At the ωB97M(2)//PBE0-D3(BJ) level, the gas-phase reaction Ge(OEt)4 + HF → GeF(OEt)3 + EtOH (remark: not checked against measurements) shows a ΔrH(298 K) of -19.4 kJ mol⁻¹.
At the PW6B95-D3(BJ)//ωB97X-D3(BJ) level, the gas-phase ligand exchange MoO2(acac)2 + Si2H6 → MoH(O)2(acac) + CH3C(O)CHC(CH3)OSiH2SiH3 (acac: acetylacetonate) (remark: not checked against measurements) shows a reaction enthalpy ΔHr (298 K) of 80.3 kJ mol⁻¹.
At the ωB97M(2)//PBE0-D3(BJ) level, the gas-phase reaction SiMe3(NEtMe) → SiMe3(NHMe) + C2H4 (remark: not checked against measurements) shows a ΔrH(298 K) of 77.6 kJ mol⁻¹.
At the ωB97M-V//ωB97X-D3(BJ) level, In(CH₃)₃ + CH₃ → In(CH₂)(CH₃)₂ + CH₄ (abstraction, gas phase) shows a reaction enthalpy ΔHr (298 K) of -19.9 kJ mol⁻¹, a ΔG of reaction at 100 °C and 1 bar of -18.9 kJ mol⁻¹, a ΔG of reaction at 200 °C and 1 bar of -18.9 kJ mol⁻¹, a ΔG of reaction at 300 °C and 1 bar of -18.8 kJ mol⁻¹ and a ΔG of reaction at 400 °C and 1 bar of -18.8 kJ mol⁻¹.
According to PW6B95-D3(BJ)//ωB97X-D3(BJ), gas-phase SiH₂Cl₂ activation by Ru(CH₂CHCHCH₂)(CO)₂ through oxidative addition to yield Ru(CH₂CHCHCH₂)(SiH₂Cl)Cl(CO)₂ (remark: the same calculation in ωB97M-V missed its lab check on transition metals' reaction enthalpies) has a reaction enthalpy ΔHr (298 K) of -51.8 kJ mol⁻¹.
At the optB88-vdW//PBE0-D3(BJ) level, the gas-phase reaction MoO2Br → MoOBr + O (remark: not checked against measurements) shows a heat of reaction, ΔH, at 298 K of 673.8 kJ mol⁻¹.
According to ωB97M(2)//PBE0-D3(BJ), the gas-phase reaction Zn(OMe)2 + H2O → Zn(OH)(OMe) + MeOH (remark: not checked against measurements) has a ΔrH(298 K) of -6.8 kJ mol⁻¹.
According to ωB97M-V//PBE0-D3(BJ), the gas-phase reaction ZrF4 → ZrF3 + F (remark: not checked against measurements) has a heat of reaction, ΔH, at 298 K of 651.8 kJ mol⁻¹.
According to CCSD(T)//PBE0-D3(BJ), the gas-phase reaction AlMe2(NiPr2) → AlMe2(NHiPr) + propene (remark: not checked against measurements) has a ΔrH(298 K) of 56.7 kJ mol⁻¹.
According to CCSD(T)//ωB97X-D3(BJ), the gas-phase ligand-exchange reaction MoF₆ + Zn(C₂H₅)₂ → Mo(C₂H₅)F₅ + Zn(C₂H₅)F (remark: not checked against measurements) has a reaction enthalpy ΔHr (298 K) of -20.3 kJ mol⁻¹.
According to ωB97M(2)//PBE0-D3(BJ), the gas-phase reaction WBr6 + H2 → WHBr5 + HBr (remark: not checked against measurements) has a ΔrH(298 K) of 53.1 kJ mol⁻¹.
According to ωB97M-V//ωB97X-D3(BJ), the gas-phase ligand-exchange reaction AlH(CH₃)₂ + Al(C₂H₅)₃ → Al(C₂H₅)(CH₃)₂ + AlH(C₂H₅)₂ (remark: not checked against measurements) has a reaction enthalpy ΔHr (298 K) of 0.2 kJ mol⁻¹, a ΔG of reaction at 100 °C and 1 bar of -5.0 kJ mol⁻¹, a ΔG of reaction at 200 °C and 1 bar of -6.7 kJ mol⁻¹, a ΔG of reaction at 300 °C and 1 bar of -8.4 kJ mol⁻¹ and a ΔG of reaction at 400 °C and 1 bar of -10.1 kJ mol⁻¹.
At the PW6B95-D3(BJ)//ωB97X-D3(BJ) level, the gas-phase reaction between SiH₂I₂ and SiCl₂ yielding the insertion product SiH₂ISiCl₂I shows a reaction enthalpy ΔHr (298 K) of -144.2 kJ mol⁻¹.
At the r2SCAN-D4//PBE0-D3(BJ) level, the gas-phase reaction Zr(vinyl)(OMe)3 → ZrH(OMe)3 + C2H2 (remark: not checked against measurements) shows a ΔrH(298 K) of 189.2 kJ mol⁻¹.
According to ωB97M-V//PBE0-D3(BJ), the gas-phase reaction TeHEt → Te + C2H6 (remark: not checked against measurements; spin-orbit coupling is treated only roughly) has a ΔrH(298 K) of 61.6 kJ mol⁻¹, a G(products) − G(reactants) at 298 K and 1 bar of 33 kJ mol⁻¹, a G(products) − G(reactants) at 500 K and 1 bar of 14 kJ mol⁻¹ and a G(products) − G(reactants) at 700 K and 1 bar of -4 kJ mol⁻¹.
According to PW6B95-D3(BJ)//ωB97X-D3(BJ), the silyl-transfer reaction MoCl₄ + SiH₄ → Mo(SiH₃)Cl₃ + HCl in the gas phase (remark: not checked against measurements) has a reaction enthalpy ΔHr (298 K) of 81.0 kJ mol⁻¹.
At the CCSD(T)//PBE0-D3(BJ) level, the gas-phase reaction HfCp2Me2 + H2O → HfCp2Me(OH) + CH4 (remark: not checked against measurements) shows a ΔrH(298 K) of -159.4 kJ mol⁻¹.
At the ωB97M(2)//PBE0-D3(BJ) level, the gas-phase reaction NbCl3 → NbCl2 + Cl (remark: not checked against measurements) shows a heat of reaction, ΔH, at 298 K of 414.3 kJ mol⁻¹.
According to r2SCAN-D4//PBE0-D3(BJ), the gas-phase reaction Mo(MeCp)(CO)2(NO) + H2 → MoH(CO)2(NO) + MeCpH (remark: not checked against measurements) has a ΔrH(298 K) of 308.0 kJ mol⁻¹.
At the PW6B95-D3(BJ)//ωB97X-D3(BJ) level, the gas-phase ligand exchange IrF6 + TiCl4 → IrClF5 + TiCl3F (remark: not checked against measurements; strong spin-orbit coupling is left out) shows a reaction enthalpy ΔHr (298 K) of -61.1 kJ mol⁻¹.
According to PW6B95-D3(BJ)//ωB97X-D3(BJ), the gas-phase silylation ZnCl2 + Si2H6 → Zn(SiH3)Cl + SiH3Cl (remark: not checked against measurements) has a reaction enthalpy ΔHr (298 K) of -5.0 kJ mol⁻¹.
According to ωB97M(2)//PBE0-D3(BJ), the gas-phase reaction InEt2(hmds) + NH3 → InEt2(NH2) + SiMe3(NHSiMe3) (hmds: bis(trimethylsilyl)amido) (remark: not checked against measurements) has a ΔrH(298 K) of 25.2 kJ mol⁻¹.
According to r2SCAN-D4//ωB97X-D3(BJ), the gas-phase addition reaction of RuO₄ with SiH₂Cl₂ giving RuO₃(SiH₂ClO)Cl (remark: not checked against measurements; a species has a lower, rearranged form) has a reaction enthalpy ΔHr (298 K) of 83.7 kJ mol⁻¹.
According to r2SCAN-D4//ωB97X-D3(BJ), the formation of Nb((CH₃)₃CNH)(N(CH₃)₂)3(NH₂) from Nb((CH₃)₃CN)(N(CH₃)₂)3 and NH₃ in the gas phase (remark: not checked against measurements) has a reaction enthalpy ΔHr (298 K) of -21.6 kJ mol⁻¹.
According to CCSD(T)//ωB97X-D3(BJ), the gas-phase silylation MoOCl4 + Si2H6 → MoO(SiH3)Cl3 + SiH3Cl (remark: not checked against measurements) has a reaction enthalpy ΔHr (298 K) of -66.6 kJ mol⁻¹.
At the PW6B95-D3(BJ)//ωB97X-D3(BJ) level, the gas-phase reaction MoH2Cp2 + Si(OH)4 → MoH2(OSi(OH)3)Cp + CpH (second reactant: a molecular model of a silanol, in a model with no Si-H; surface modeled: silica) (remark: not checked against measurements) shows a reaction enthalpy ΔHr (298 K) of 145.0 kJ mol⁻¹.
At the PBE0-D3(BJ)//ωB97X-D3(BJ) level, the gas-phase silylation Co(tmeda)Cl2 + Si2H6 → Co(tmeda)(SiH3)Cl + SiH3Cl (tmeda: tetramethylethylenediamine) (remark: not checked against measurements) shows a reaction enthalpy ΔHr (298 K) of 62.9 kJ mol⁻¹.
According to r2SCAN-D4//ωB97X-D3(BJ), the gas-phase abstraction Ir(MeCp)(chd) + CH3 → Ir(cyclo[C(CH2)CHCHCHCH])(chd) + CH4 (chd: 1,3-cyclohexadiene) (remark: the same calculation in ωB97M-V missed its lab check on transition metals' reaction enthalpies) has a reaction enthalpy ΔHr (298 K) of -57.8 kJ mol⁻¹.
At the ωB97M(2)//PBE0-D3(BJ) level, the gas-phase reaction Mo(iPr-amd)3 + NH3 → Mo(NH2)(iPr-amd)2 + HiPr-amd (iPr-amd: N,N'-diisopropylacetamidinato) (remark: not checked against measurements; a ground state's spin is unsure) shows a ΔrH(298 K) of 126.8 kJ mol⁻¹.
According to ωB97M(2)//PBE0-D3(BJ), the gas-phase reaction PH2(NH2) → PH + NH3 (remark: not checked against measurements) has a ΔrH(298 K) of 195.1 kJ mol⁻¹.
At the PBE0-D3(BJ) level, the gas-phase reaction SiH3OCH(CH2N(CH3)2)(CH3) → CH3N(CH3)CH2C(CH3)O + SiH4 (remark: not checked against measurements) shows a heat of reaction, ΔH, at 298 K of 148.2 kJ mol⁻¹ and a reaction entropy at 298 K and 1 bar of 168 J/(mol K).
According to PW6B95-D3(BJ)//ωB97X-D3(BJ), the gas-phase ligand-exchange reaction TaI₅ + Al(C₂H₅)₃ → Ta(C₂H₅)I₄ + Al(C₂H₅)₂I (remark: not checked against measurements) has a reaction enthalpy ΔHr (298 K) of -45.1 kJ mol⁻¹.